Simulation summary

crystal; functional; heat of formation [eV per atom]
L21 InAg₂Tm; DFT-PBEsol; -0.34